Simulation summary

Task: estimate the r2SCAN+rVV10 on rev-vdW-DF2 geometries result for an ordered monolayer of the thiol C11H22S (R-SH → RS* + ½ H2, R = undec-10-enyl) on clean Ag(111) single-crystal surface (Γ = 5.56 molecules nm⁻², 2/cell) (remark: not checked against measurements).
Answer: work function of the surface without the monolayer 4.53 eV

Task: estimate the BEEF-vdW on rev-vdW-DF2 geometries result for an ordered monolayer of C6H6O (R-OH → RO* + ½ H2, R = phenyl) on clean W(110) single-crystal surface (Γ = 4.04 molecules nm⁻², 2/cell) (remark: not checked against measurements).
Answer: work function of the surface without the monolayer 5.05 eV

Q: What does optB88-vdW on rev-vdW-DF2 geometries give for an ordered monolayer of the phosphonic acid C18H39O3P (R-PO(OH)2 → RPO3* + H2, R = octadecyl) on clean Au(111) single-crystal surface (Γ = 3.92 molecules nm⁻², 2/cell) (remark: not checked against measurements; noisy by about 0.05 eV; without the herringbone reconstruction)?
A: The work function of the surface without the monolayer is 5.51 eV.

Task: estimate the r2SCAN+rVV10 on rev-vdW-DF2 geometries result for an ordered monolayer of the thiol C7H8S (R-SH → RS* + ½ H2, R = benzyl) on bare Al(111) (4.84 molecules per nm², 2 per cell) (remark: not checked against measurements).
Answer: work function of the surface without the monolayer 4.18 eV

Task: estimate the BEEF-vdW on rev-vdW-DF2 geometries result for an ordered monolayer of the sulfonic acid C6H6O3S (R-SO3H → RSO3* + ½ H2, R = phenyl) on bare RuAl(110) (3.19 molecules per nm², 2 per cell) (remark: not checked against measurements; r2SCAN+rVV10's magnetism here may be an artefact).
Answer: work function of the surface without the monolayer 4.91 eV

Task: estimate the optB88-vdW on rev-vdW-DF2 geometries result for an ordered monolayer of the phosphonic acid C4H11O3P (R-PO(OH)2 → RPO3H* + ½ H2, R = butyl) on bare CoSi2(111), ending in a Si-Co-Si trilayer (Γ = 4.1 molecules nm⁻², 2/cell) (remark: not checked against measurements; noisy by about 0.05 eV).
Answer: work function of the surface without the monolayer 5.32 eV

Task: estimate the optB88-vdW on rev-vdW-DF2 geometries result for an ordered monolayer of the carboxylic acid C13H26O2 (R-COOH → RCOO* + ½ H2, R = dodecyl) on clean Pt(111) single-crystal surface (Γ = 3.75 molecules nm⁻², 1/cell) (remark: not checked against measurements; noisy by about 0.05 eV).
Answer: work function of the surface without the monolayer 6.00 eV

Task: estimate the optB88-vdW on rev-vdW-DF2 geometries result for an ordered monolayer of the phosphonic acid C6H7O3P (R-PO(OH)2 → RPO3H* + ½ H2, R = phenyl) on clean Cu(110) single-crystal surface (Γ = 3.72 molecules nm⁻², 1/cell) (remark: not checked against measurements; noisy by about 0.05 eV).
Answer: work function of the surface without the monolayer 4.75 eV

Q: What does r2SCAN+rVV10 on rev-vdW-DF2 geometries give for an ordered monolayer of the amine C4H11N (R-NH2 → RNH2*, R = butyl) on clean Ti(0001) single-crystal surface (Γ = 5.39 molecules nm⁻², 2/cell) (remark: not checked against measurements; r2SCAN+rVV10's magnetism here may be an artefact)?
A: The work function of the surface without the monolayer is 4.63 eV.

Task: estimate the BEEF-vdW on rev-vdW-DF2 geometries result for an ordered monolayer of the amine C6H7N (R-NH2 → RNH2*, R = phenyl) on pristine Ta-terminated θ-TaN (0001) surface (Γ = 4.48 molecules nm⁻², 2/cell) (remark: not checked against measurements).
Answer: work function of the surface without the monolayer 5.25 eV

Q: What does optB88-vdW on rev-vdW-DF2 geometries give for an ordered monolayer of the phosphonic acid C11H25O3P (R-PO(OH)2 → RPO3H* + ½ H2, R = undecyl) on pristine NiAl(110) (Γ = 4.33 molecules nm⁻², 1/cell) (remark: not checked against measurements; noisy by about 0.05 eV)?
A: The work function of the surface without the monolayer is 4.92 eV.

Q: What does BEEF-vdW on rev-vdW-DF2 geometries give for an ordered monolayer of the alkyne C12H5F17 (R-C≡CH → RCC* + ½ H2, R = 1H,1H,2H,2H-perfluorodecyl) on clean Ir(111) single-crystal surface (Γ = 3.14 molecules nm⁻², 2/cell) (remark: not checked against measurements)?
A: The work function of the surface without the monolayer is 5.72 eV.